polar Pca2₁ phase of HfO₂ with 6.25 cat.% La and compensating vacancies on 1.56% of O sites, (111) film, -1% biaxial strain, one Hf₃₀La₂O₆₃ SQS by r2SCAN+rVV10 -> effective coordination number of La 6.5, mean bond length of La 2.381 Å, effective coordination number of Hf 6.6, mean bond length of Hf 2.123 Å, effective coordination number of O 3.3, mean bond length of O 2.128 Å
antipolar Pbca phase of Hf₀.₅Zr₀.₅O₂ with La substituted on 6.25% of the cation sites and 1.56% of the O sites vacant for charge compensation, polar-phase (111) in-plane lattice, ε∥ = -2%, this phase in its lowest-energy epitaxial orientation, single quasirandom Hf₁₅Zr₁₅La₂O₆₃ supercell by r2SCAN+rVV10 -> effective coordination number of La 6.4, mean bond length of La 2.367 Å, effective coordination number of Hf 6.8, mean bond length of Hf 2.120 Å, effective coordination number of Zr 6.6, mean bond length of Zr 2.132 Å
tetragonal (P42/nmc) HfO₂ co-doped with La on 3.12% and Al on 3.12% of the cation sites, with compensating vacancies on 1.56% of the O sites, σ = 0, single SQS configuration, Hf₃₀LaAlO₆₃ by r2SCAN+rVV10 (remark: the tetragonal cell is distorted, and is tetragonal only on average) -> effective coordination number of La 8.9, mean bond length of La 2.515 Å, effective coordination number of Hf 6.7, mean bond length of Hf 2.134 Å, effective coordination number of Al 4.5, mean bond length of Al 1.860 Å
monoclinic (P21/c) HfO2 with La on 3.12% of the cation sites and Ta on 3.12% of the cation sites, stress-free, one quasi-random Hf30LaTaO64 cell by r2SCAN+rVV10 -> effective coordination number of La 6.7, mean bond length of La 2.346 Å, effective coordination number of Hf 6.7, mean bond length of Hf 2.128 Å, effective coordination number of Ta 6.6, mean bond length of Ta 2.046 Å
antipolar Hf₀.₅Zr₀.₅O₂ (orthorhombic, Pbca, No. 61) with cation-site occupancies of 6.25% La and 3.12% Ge and a compensating O-site vacancy fraction of 1.56%, σ = 0, single SQS configuration, Zr₁₅Hf₁₄La₂GeO₆₃ by r2SCAN+rVV10 -> effective coordination number of La 6.7, mean bond length of La 2.400 Å, effective coordination number of Hf 6.6, mean bond length of Hf 2.127 Å, effective coordination number of Zr 6.7, mean bond length of Zr 2.150 Å
monoclinic (P21/c) Hf0.5Zr0.5O2 with La on 12.5% of the cation sites, Ti on 6.25% of the cation sites and compensating vacancies on 3.12% of the O sites, stress-free, one quasi-random Hf13Zr13La4Ti2O62 cell by r2SCAN+rVV10 -> effective coordination number of La 6.4, mean bond length of La 2.391 Å, effective coordination number of Hf 6.5, mean bond length of Hf 2.123 Å, effective coordination number of Zr 6.4, mean bond length of Zr 2.138 Å
polar orthorhombic (Pca21) ZrO2 with La on 6.25% of the cation sites and F on 3.12% of the anion sites, stress-free, one quasi-random Zr30La2O62F2 cell by r2SCAN+rVV10 -> effective coordination number of La 6.9, mean bond length of La 2.375 Å, effective coordination number of Zr 6.7, mean bond length of Zr 2.147 Å, effective coordination number of O 3.3, mean bond length of O 2.152 Å
monoclinic (P21/c) ZrO2 with La on 6.25% of the cation sites, Gd on 6.25% of the cation sites and compensating vacancies on 3.12% of the O sites, stress-free, one quasi-random Zr28La2Gd2O62 cell by r2SCAN+rVV10 -> effective coordination number of La 7.0, mean bond length of La 2.421 Å, effective coordination number of Zr 6.5, mean bond length of Zr 2.139 Å, effective coordination number of Gd 6.1, mean bond length of Gd 2.282 Å
ZrO₂ (polar orthorhombic, Pca2_1) with La on 6.25% of cation sites and O-site vacancies of which 1.56% of O sites are compensating and 3.12% uncompensated, σ = 0, single SQS configuration, Zr₃₀La₂O₆₁ by r2SCAN+rVV10 -> effective coordination number of La 6.2, mean bond length of La 2.419 Å, effective coordination number of Zr 6.4, mean bond length of Zr 2.143 Å, effective coordination number of O 3.3, mean bond length of O 2.148 Å
oxygen-deficient La-doped rutile TiO₂ (2 Ti-site La and 1 O vacancy in 8 f.u.), most energetically favorable configuration examined, (001) film with +2% biaxial misfit strain, symmetry P1 by r2SCAN+rVV10 (remark: not checked against measurements; the rutile cell is partly reconstructed) -> effective coordination number of La 5.6, largest displacement of La from its ideal site 0.82 Å, largest displacement of O from its ideal site 0.70 Å
anatase-type TiO₂ doped with 2 Ti-site La and 2 O-site F per 8 formula units, most stable of the configurations tested, unstressed P1̄ structure by r2SCAN+rVV10 (remark: not checked against measurements; the anatase cell is partly reconstructed) -> effective coordination number of La 6.8, largest displacement of La from its ideal site 0.65 Å, largest displacement of O from its ideal site 1.14 Å, largest displacement of F from its ideal site 0.93 Å
lanthanum and tantalum co-doped tetragonal-phase Hf₀.₅Zr₀.₅O₂ (P42/nmc), at 6.25% and 6.25% of cation sites, respectively, polar-phase (001) in-plane lattice, ε∥ = -2%, this phase in its lowest-energy epitaxial orientation, single quasirandom Hf₁₄Zr₁₄La₂Ta₂O₆₄ supercell by r2SCAN+rVV10 -> effective coordination number of La 7.8, mean bond length of La 2.407 Å, effective coordination number of Hf 6.5, mean bond length of Hf 2.127 Å, effective coordination number of Zr 6.7, mean bond length of Zr 2.147 Å
La,F-codoped polar orthorhombic HfO₂ (Pca2₁) with La on 3.12% of cation sites and F on 1.56% of anion sites, σ = 0, single SQS configuration, Hf₃₁LaO₆₃F by r2SCAN+rVV10 -> effective coordination number of La 6.8, mean bond length of La 2.354 Å, effective coordination number of Hf 6.8, mean bond length of Hf 2.134 Å, effective coordination number of O 3.4, mean bond length of O 2.135 Å
lanthanum-doped tetragonal Hf₀.₅Zr₀.₅O₂ (P42/nmc), 6.25% of cation sites, with O vacancies on 1.56% (compensating) plus 1.56% (uncompensated) of O sites, σ = 0, single SQS configuration, Hf₁₅Zr₁₅La₂O₆₂ by r2SCAN+rVV10 (remark: the tetragonal cell is distorted, and is tetragonal only on average) -> effective coordination number of La 7.2, mean bond length of La 2.425 Å, effective coordination number of Hf 6.3, mean bond length of Hf 2.121 Å, effective coordination number of Zr 6.7, mean bond length of Zr 2.164 Å
orthorhombic Pca2_1 Hf₀.₅Zr₀.₅O₂ with La and Sc on 3.12% and 3.12% of the cation sites and compensating V_O on 1.56% of the O sites, σ = 0, single SQS configuration, Hf₁₅Zr₁₅LaScO₆₃ by r2SCAN+rVV10 -> effective coordination number of La 6.4, mean bond length of La 2.397 Å, effective coordination number of Hf 6.7, mean bond length of Hf 2.129 Å, effective coordination number of Zr 6.6, mean bond length of Zr 2.143 Å
P21/c HfO₂ co-doped with 6.25% La and 6.25% Y on the cation sublattice, charge-compensated by vacancies on 3.12% of O sites, σ = 0, single SQS configuration, Hf₂₈La₂Y₂O₆₂ by r2SCAN+rVV10 -> effective coordination number of La 6.4, mean bond length of La 2.395 Å, effective coordination number of Hf 6.5, mean bond length of Hf 2.122 Å, effective coordination number of Y 6.4, mean bond length of Y 2.265 Å
antipolar Pbca-HfO₂ with 12.5% of the host cations replaced by lanthanum and 12.5% by niobium, σ = 0, single SQS configuration, Hf₂₄La₄Nb₄O₆₄ by r2SCAN+rVV10 -> effective coordination number of La 6.8, mean bond length of La 2.367 Å, effective coordination number of Hf 6.8, mean bond length of Hf 2.141 Å, effective coordination number of Nb 6.4, mean bond length of Nb 2.042 Å
Sr₃Ti₂O₇:La,Na (RP structure, 1 La_Sr and 1 Na_Sr per 2 f.u.), lowest in energy of the arrangements tried, cell shape and volume relaxed, space group P1 by r2SCAN+rVV10 (remark: not checked against measurements) -> effective coordination number of La 11.2, largest displacement of La from its ideal site 0.07 Å, mean bond length of Na 2.674 Å, shortest bond of Na 2.480 Å, effective coordination number of Na 8.4, largest displacement of Na from its ideal site 0.08 Å
vacancy-compensated La-doped Hf₀.₅Zr₀.₅O₂ (monoclinic, P21/c) with 12.5% La on cation sites and 3.12% vacancies on O sites, polar-phase (001) in-plane lattice, ε∥ = -2%, this phase in its lowest-energy epitaxial orientation, single quasirandom Hf₁₄Zr₁₄La₄O₆₂ supercell by r2SCAN+rVV10 -> effective coordination number of La 6.5, mean bond length of La 2.379 Å, effective coordination number of Hf 6.3, mean bond length of Hf 2.103 Å, effective coordination number of Zr 6.4, mean bond length of Zr 2.120 Å
Hf₀.₅Zr₀.₅O₂ (polar orthorhombic, Pca2_1) with La on 6.25% of cation sites and O-site vacancies of which 1.56% of O sites are compensating and 3.12% uncompensated, σ = 0, single SQS configuration, Hf₁₅Zr₁₅La₂O₆₁ by r2SCAN+rVV10 -> effective coordination number of La 6.2, mean bond length of La 2.418 Å, effective coordination number of Hf 6.6, mean bond length of Hf 2.130 Å, effective coordination number of Zr 6.3, mean bond length of Zr 2.140 Å
La/N co-doped SrTiO₃ perovskite (1 La replacing Sr and 1 N replacing O per 4 f.u.), lowest in energy of the arrangements tried, cell shape and volume relaxed, space group P1 by r2SCAN+rVV10 (remark: not checked against measurements) -> effective coordination number of La 10.1, largest displacement of La from its ideal site 0.12 Å, mean bond length of Ti 1.961 Å, shortest bond of Ti 1.897 Å, effective coordination number of Ti 5.9, largest displacement of Ti from its ideal site 0.10 Å
P42/nmc tetragonal ZrO₂, La on 12.5% of cation sites, compensating O vacancies on 3.12% of O sites, polar-phase (001) in-plane lattice, ε∥ = -2%, this phase in its lowest-energy epitaxial orientation, single quasirandom Zr₂₈La₄O₆₂ supercell by r2SCAN+rVV10 (remark: the tetragonal cell is distorted, and is tetragonal only on average) -> effective coordination number of La 7.5, mean bond length of La 2.423 Å, effective coordination number of Zr 6.7, mean bond length of Zr 2.149 Å, effective coordination number of O 3.4, mean bond length of O 2.164 Å
ZrO₂ in the tetragonal P42/nmc structure with La replacing 12.5% of the cations and F replacing 6.25% of the anions, σ = 0, single SQS configuration, Zr₂₈La₄O₆₀F₄ by r2SCAN+rVV10 (remark: the tetragonal cell is distorted, and is tetragonal only on average) -> effective coordination number of La 7.9, mean bond length of La 2.431 Å, effective coordination number of Zr 6.6, mean bond length of Zr 2.152 Å, effective coordination number of F 2.7, mean bond length of F 2.229 Å
antipolar Pbca Hf₀.₅Zr₀.₅O₂ co-doped with 6.25% La on the cation sublattice and 3.12% F on the anion sublattice, σ = 0, single SQS configuration, Hf₁₅Zr₁₅La₂O₆₂F₂ by r2SCAN+rVV10 -> effective coordination number of La 7.0, mean bond length of La 2.371 Å, effective coordination number of Hf 6.8, mean bond length of Hf 2.140 Å, effective coordination number of Zr 6.8, mean bond length of Zr 2.149 Å